Task: estimate the HSE06 on r2SCAN geometries result for a Ga atom (with a share of the trapped electrons; neighbours O at 1.85, 1.88 and 1.89 Å; nearest metal Zn at 2.45 Å; 4.6 Å from the defect) at interstitial H (charge -1; as a hydroxyl; nearest metals Zn at 2.6 Å, Zn at 2.7 Å, In at 3.0 Å, Ga at 3.5 Å and In at 3.8 Å) in amorphous InGaZnO4 of low density (4.75 g/cm³) (remark: such values missed their lab check; a learned potential made the glass; the structure isn't a minimum in HSE06; metals trap two of the electrons, and in HSE06 such forms are almost never as stable as charge +1; includes a lasting rearrangement of the glass).
Answer: ⁷¹Ga C_Q -17.4 MHz and quadrupole asymmetry parameter η 0.31

Q: What does LAK on r2SCAN geometries give for an H atom (neighbours In at 1.95 Å (which has 5 O), In at 2.07 Å (5 O); nearest O at 2.81 and 2.94 Å) at an O vacancy holding one H (charge -1; as H on metal; the missing O was bonded to 3 In; nearest metals In at 2.1 Å, In at 2.2 Å, In at 2.3 Å, Zn at 3.1 Å and Zn at 3.2 Å) in indium zinc oxide (amorphous, 1 In per 1 Zn) (remark: such values missed their lab check, which had only other elements; a learned potential made the glass; it may ionize in a larger cell; metals trap two of the electrons, and in HSE06 such forms are almost never as stable as charge +1)?
A: The ²H quadrupole coupling constant C_Q is 0.052 MHz and the quadrupole asymmetry parameter η is 0.08.

Task: estimate the binary-encounter-Bethe (BEB) theory on G0W0 levels//ωB97X-D3(BJ) result for gaseous Te(CF3)Cl (name: chloro(trifluoromethyl)tellurium) (remark: not checked against measurements).
Answer: k_ion (Maxwellian electrons, kBT = 2 eV) 3.8e-16 m³/s, k_ion (Maxwellian electrons, kBT = 3 eV) 2.7e-15 m³/s, k_ion (Maxwellian electrons, kBT = 5 eV) 1.7e-14 m³/s and k_ion (Maxwellian electrons, kBT = 10 eV) 8.5e-14 m³/s

Q: What does transition-state theory on rev-vdW-DF2 give for a single Cl adatom on monolayer 1T-ZrS2 (remark: the same calculation in r2SCAN+rVV10 missed its lab check on barriers; the prefactor is assumed, and may be tenfold off)?
A: The jump rate per path along the easiest diffusion direction at 25 °C is 4.7e+06 s⁻¹, the jump rate per path along the easiest diffusion direction at 100 °C is 1e+08 s⁻¹, the jump rate per path along the easiest diffusion direction at 250 °C is 3.5e+09 s⁻¹ and the jump rate per path along the easiest diffusion direction at 400 °C is 2.7e+10 s⁻¹.